Simulation summary

- C1 Zr3 (P6_3/mmc, #194): DFT (r2SCAN) total magnetic moment per atom 0.00 Bohr magnetons per atom
- Hf1 N2 Sn1 (R3m, #160): DFT (PBE) total magnetic moment per atom 0.00 Bohr magnetons per atom
- Cs1 Na2 Nb1 Se4 (I-42m, #121): r2SCAN+rVV10 total magnetic moment per atom 0.00 Bohr magnetons per atom
- beta-SnSe (Cmcm): vdW-DF-cx total magnetic moment per atom 0.00 Bohr magnetons per atom
- Ca3 Na1 Sb1 Te5 (Cm, #8): DFT (r2SCAN) total magnetic moment per atom 0.00 Bohr magnetons per atom
- Be3 P2 Si1 Zn2 (Imm2, #44): DFT (r2SCAN) total magnetic moment per atom 0.00 Bohr magnetons per atom
- LiRuIn2 (F-43m): DFT (r2SCAN) (remark: the magnetic order is undecided) total magnetic moment per atom 0.00 Bohr magnetons per atom
- Na1 O3 S2 (C2, #5): r2SCAN+rVV10 total magnetic moment per atom 0.00 Bohr magnetons per atom